| formula | method | remark | activation energy from the adsorbed reactant [eV] |
|---|---|---|---|
| reaction Al(N(CH3)2)3I* → Al(N(CH3)2)2I* + N(CH3)2* on Al-terminated θ-CuAl2(001) | rev-vdW-DF2 | this method missed its lab check; DFT didn't follow the whole path | 0.65 |